Crystal & Case & Functional & Remark & Excess energy of the relaxed damaged cell over the undamaged cell [eV] \\
\hline
disilicon dinitride oxide & O PKA, sinoite structure, axes c < b < a, bonded to 2 Si, 200-atom cell at 0 K, kicked about 3° off [001], 79° from pointing at a bonded neighbour, on a line that passes 0.2 Å from the O atom 4.8 Å ahead, one trajectory after a recoil of 17.2 eV & DFT (r2SCAN) & not checked against measurements & 8.60 \\